First-principles data

## trigonal indium chromium tungsten oxide InCrWO6 (P-31c)
r2SCAN+U shifted to the HSE06 gap results
n(E ⊥ c) at 589 nm: 2.34
refractive index at 589 nm for light polarized along c: 2.21

## rhombohedral cesium potassium indium fluoride CsK2In3F12 (R-3m)
r2SCAN shifted to the HSE06 gap results
n(E ⊥ c) at 589 nm: 1.41
refractive index at 589 nm for light polarized along c: 1.43

## monoclinic cesium lanthanum cobalt oxide CsLaCoO4 (P21/m)
r2SCAN+U shifted to the HSE06 gap results
refractive index at 589 nm at 44° to the c axis: 1.93
refractive index at 589 nm for light polarized at 44° to b: 1.93
refractive index at 589 nm nearly normal to the bc plane: 2.08

## tetragonal lithium copper tantalum selenide LiCu2TaSe4 (P-42m)
r2SCAN+rVV10 shifted to the HSE06 gap results
n(E ⊥ c) at 589 nm: 2.70
refractive index at 589 nm for light polarized along c: 2.45

## orthorhombic CrCaB3O7 (Cmme)
r2SCAN+U shifted to the HSE06 gap results
real part of the refractive index for E ∥ a at 589 nm: 1.77
b-axis refractive index at 589 nm: 1.83
refractive index at 589 nm for light polarized along c: 1.88

## triclinic lanthanum manganese nitride LaMnN3 (P-1)
r2SCAN shifted to the HSE06 gap results
refractive index at 589 nm at 35° to the c axis: 2.86
refractive index at 589 nm for light polarized at 53° to b: 3.37
refractive index n at 6° from [100] (λ = 589 nm): 5.16

## BiSc3S6 (P21/m)
r2SCAN shifted to the HSE06 gap results
refractive index n at 40° from [100] (λ = 589 nm): 3.19
b-axis refractive index at 589 nm: 3.27
refractive index at 589 nm at 21° to the c axis: 3.29

## orthorhombic rubidium lithium manganese bromide Rb2LiMnBr5 (Cmc21)
r2SCAN+U+rVV10 shifted to the HSE06 gap results
real part of the refractive index for E ∥ a at 589 nm: 1.78
b-axis refractive index at 589 nm: 1.78
refractive index at 589 nm for light polarized along c: 1.76

## monoclinic LiYO2 (P21/c)
r2SCAN shifted to the HSE06 gap results
b-axis refractive index at 589 nm: 1.83
refractive index n at 43° from [100] (λ = 589 nm): 1.83
refractive index at 589 nm at 14° to the c axis: 1.86

## triclinic C16H17IO3 (P-1)
r2SCAN+rVV10 shifted to the HSE06 gap results
refractive index n at 50° from [100] (λ = 589 nm): 1.63
refractive index at 589 nm for light polarized at 43° to b: 1.78
refractive index at 589 nm at 27° to the c axis: 1.87

## KVAsI6 (P312)
r2SCAN+U+rVV10 shifted to the HSE06 gap results
n(E ⊥ c) at 589 nm: 2.63
refractive index at 589 nm for light polarized along c: 2.45

## Na2LiBO3 (C2)
r2SCAN shifted to the HSE06 gap results
refractive index at 589 nm at 41° to the c axis: 1.52
b-axis refractive index at 589 nm: 1.57
refractive index n at 30° from [100] (λ = 589 nm): 1.57